- rhombohedral FeF3 (space group R-3c), +3% biaxial strain in the (0001) plane, other dimensions held: GGA-PBE highest zone-centre vibration of the computed cell 542.0 cm⁻¹, largest spin moment on one atom 3.837 μB, energy relative to the unstrained cell 4.742 meV/atom, mean in-plane stress, positive in tension 2.955 GPa; vs measured: unstrained FeF3 (rhombohedral, R-3c): ordered moment = 4.45 μB (for Fe, neutron diffraction)